{"formula": "C16H10O4", "sg": "P-1", "xc": "r²SCAN+rVV10", "mean Bader basin volume (C) [Å³]": 9.2, "mean Bader basin volume (H) [Å³]": 6.2, "mean Bader basin volume (O) [Å³]": 14.4}
{"formula": "Cs2LiVCl6", "sg": "P-3m1", "xc": "r²SCAN+U+rVV10 shifted to the HSE06 gap", "onset of direct absorption at 1 per μm [eV]": 4.09, "computed onset above band gap [eV]": 0.95, "onset of direct absorption at 10 per μm [eV]": 4.34, "direct absorption at 589 nm [per μm]": 0.00, "efficiency of an ideal solar cell 0.5 μm thick by direct absorption [%]": 0.3}
{"formula": "SrHfF6", "sg": "Fm-3m", "xc": "HSE06 hybrid DFT", "computed least direct gap [eV]": 9.28, "computed band gap with spin-orbit coupling [eV]": 9.27, "computed least direct gap with spin-orbit coupling [eV]": 9.27}
{"formula": "YMg9Ag3", "sg": "C2/m", "xc": "r2SCAN meta-GGA", "mean Bader charge (Y) [e]": 1.38, "mean Bader charge (Mg) [e]": 1.04, "mean Bader charge (Ag) [e]": -3.58}
{"formula": "K(HF)(H2PO4)", "sg": "P21/c", "xc": "r2SCAN meta-GGA", "electron density of states mass [m_e]": 0.55, "effective density of conduction states at 300 K [per cm³]": 1e+19, "distance to the next conduction band [eV]": 0.96, "hole mass [m_e]": 7.4, "hole density of states mass [m_e]": 8.3, "effective density of valence states at 300 K [per cm³]": 6e+20}
{"formula": "KPO2F2", "sg": "Pnma", "xc": "r2SCAN meta-GGA", "nearest neighbours (P–O) [Å]": 1.48, "nearest neighbours (P–F) [Å]": 1.57, "nearest neighbours (K–O) [Å]": 2.72}
{"formula": "Sc4HfZr3", "sg": "C2/m", "xc": "r2SCAN meta-GGA", "net spin moment (with spin-orbit coupling) [μB per formula unit]": 0.70}
{"formula": "La6TeSe2S3", "sg": "C2/m", "xc": "HSE06 hybrid DFT", "computed band gap with spin-orbit coupling [eV]": 0.00}
{"formula": "Rb2PdCrS4", "sg": "Fddd", "xc": "r²SCAN with spin–orbit coupling", "valence spin splitting [meV]": 0.00, "valence spin splitting coefficient α [eV Å]": 0.00, "conduction spin splitting [meV]": 0.00, "conduction spin splitting coefficient α [eV Å]": 0.00}
{"formula": "SrLa3Y2Te6", "sg": "C2/m", "xc": "r²SCAN+rVV10", "states at the Fermi level [per eV per atom]": 0.61}
{"formula": "NbAu", "sg": "Cmme", "xc": "r2SCAN meta-GGA", "elastic constant (C44) [GPa]": 13.9, "elastic constant (C55) [GPa]": 61.1, "elastic constant (C66) [GPa]": 37.8}
{"formula": "AgNb3S6", "sg": "P6_3/mcm", "xc": "r2SCAN meta-GGA", "field gradient Vzz (Ag) [×10²¹ V/m²]": -1.95, "field gradient's asymmetry (Ag)": 0.00, "field gradient Vzz (S) [×10²¹ V/m²]": -3.30, "field gradient's asymmetry (S)": 0.84, "quadrupole coupling size (S) [MHz]": 5.54, "highest NQR line (S) [MHz]": 3.08}